Calculated properties

Nb₆PbTe [No. 129] / anisotropic Eliashberg theory in r²SCAN / superconducting transition temperature from anisotropic Eliashberg theory with the r2SCAN functional 4.5 K
ordered Sb₂Se₂.₅S₀.₅ [No. 4] / r²SCAN+rVV10 with the gap of HSE06, with independent particles / film k at 365 nm 1.85 / n (film, λ = 365 nm) 4.15
YSc₄O (1 1 0) surface [No. 63] / r²SCAN+rVV10 / specific surface energy 1.32 J/m²
Ba₂Pd₃O₈ [No. 166] / DFT-HSE06 / calculated lowest direct bandgap 2.04 eV / calculated E_g (with SOC) 1.92 eV